Calculated properties

r²SCAN+rVV10 gives La4Cs2Te5 (P-3m1, No. 164) an atomic volume of 42.1 A^3/atom.

DFT (r2SCAN) predicts that Sn3Rh3MgRb3O14 (P1, No. 1) has a rigidity modulus of 29 GPa and an E of 75 GPa.

DFT (r2SCAN) predicts that Co3PtO (R-3m) has a rigidity modulus of 52 GPa and an E of 142 GPa.

r²SCAN, with faces that a learned potential relaxed and DFT didn't predicts that Ta2AgSe4 (Pmc21, No. 26) has a 5 nm particle formation energy from slabs optimized with a machine learning potential rather than DFT of -0.612 eV/atom.

DFT (r2SCAN) predicts that the (011) surface of Pt17Ge9 (Amm2) (remark: perhaps lowered by a distortion) has a surface energy per unit area of 1.31 J m-2.

DFT (r2SCAN) predicts that Ni16La7 (I-42m, No. 121) has a formation energy of -0.28 eV/atom.

DFT (r2SCAN) gives ordered IrGa0.25Al0.75 (P4/mmm, No. 123) a rigidity modulus of 108 GPa and an E of 285 GPa.

r²SCAN+U predicts that Co8O9 (P3m1, No. 156) has an atomic volume of 11.4 A^3/atom.